Within rev-vdW-DF2, NH2 adsorbed on Ru(0001) precovered with 2.9 tmm per nm² (1.02 nm² cell, tmm: trimethylenemethane) is found to have a q_ads (Bader) of -0.39 e, a work function shift upon adsorption of -0.08 eV and a highest adsorbate normal-mode frequency (harmonic approximation) of 3387 cm^-1.

An O atom (bonded to 1 Ga and 2 Zn; 2.67 Å from the defect) at interstitial H (charge -1; as H on metal; nearest metals Zn at 1.8 Å, In at 1.9 Å, Zn at 2.5 Å, In at 3.4 Å and Zn at 3.5 Å) in InGaZnO4 (amorphous, quench rate = 3 K/ps) was studied in HSE06 on r²SCAN geometries (remark: such values missed their lab check; a learned potential made the glass; usually not the lowest form at this charge; includes a lasting rearrangement of the glass), where its ¹⁷O C_Q equals 6.23 MHz.

The N–N complex (N_O–N_O) in alpha-quartz silica (charge -1, spin 1/2, about C1 symmetry, nucleus: Si with 3 O at 1.63 Å and 1 N at 1.67 Å, 1.67 Å from the atom with the most spin) was studied in PBEsol on HSE06 geometries (remark: HSE06, which gave the structure, may spread the hole too far; the isotropic part lacks core polarization), where its ²⁹Si isotropic hyperfine coupling constant equals 21.5 MHz and its anisotropic HF interaction constant b for ²⁹Si (defined by A∥ = a + 2b) equals -1.70 MHz.

Al at the Σ3 (111) symmetric tilt boundary about [1-10] in bcc Mo (substitutional at Mo site, 2.91 solute atoms/nm²) was studied in r2SCAN meta-GGA, where its minimum Al-Mo distance equals 2.80 Å, its Al solute Bader net charge equals 0.91 e and its increase in normal expansion over the pure, solute-free grain boundary equals -0.01 Å.

the gas-phase reaction SiH3Et → SiH2 + C2H6 was studied in transition-state theory on PBE0-D3(BJ) (remark: not checked against measurements), where its log10[k∞(200 °C)/s⁻¹] equals -17.2, its log10[k∞(300 °C)/s⁻¹] equals -11.8 and its log10[k∞(400 °C)/s⁻¹] equals -8.0.

Within RPBE//rev-vdW-DF2, I atom transfer from adsorbed SiIOH to the Si-terminated (112) surface of tetragonal WSi2, leaving SiOH* is found to have an activation energy (Ea) relative to the adsorbed reactant state of 0.12 eV.